{"formula": "CaIn2SnBi2", "sg": "Pmc21", "xc": "GGA-PBEsol", "bulk modulus B [GPa]": 37}
{"formula": "FeOs2RuAl8", "sg": "Pm", "xc": "PET-OMat-S (machine-learned potential)", "bulk modulus B [GPa]": 160}
{"formula": "MgRh₆SiAs₃", "sg": "P6̄m2", "xc": "PET-OMAD-S (machine-learned potential)", "bulk modulus B [GPa]": 189}
{"formula": "Ba₂AuO₂Cl", "sg": "R3̄m", "xc": "HISS", "bulk modulus B [GPa]": 47}
{"formula": "Sc₈FeCu₂", "sg": "C2/m", "xc": "GGA-PBEsol", "bulk modulus B [GPa]": 78}
{"formula": "AgGaSeS", "sg": "Pc", "xc": "SevenNet-0 (machine-learned potential)", "bulk modulus B [GPa]": 49}
{"formula": "RhIrPt₂", "sg": "F222", "xc": "GGA-PBEsol", "bulk modulus B [GPa]": 316}
{"formula": "TaVRuAl", "sg": "F4̄3m", "xc": "PET-OMat-S (machine-learned potential)", "bulk modulus B [GPa]": 192}
{"formula": "ZrTi₄Pt", "sg": "Cmmm", "xc": "EAM (force field)", "remark": "doubtful: it relaxed to a cell whose proportions differ from the given one's by over 8%", "bulk modulus B [GPa]": 125}
{"formula": "LaIr₄Ge₆", "sg": "I4̄2m", "xc": "PET-OMat-S (machine-learned potential)", "bulk modulus B [GPa]": 142}
{"formula": "Pd₂AuZn", "sg": "P4/mmm", "xc": "GGA-PBEsol", "bulk modulus B [GPa]": 174}
{"formula": "BaZn₂Al₅", "sg": "Immm", "xc": "PET-MAD-S 1.6 (machine-learned potential)", "bulk modulus B [GPa]": 63}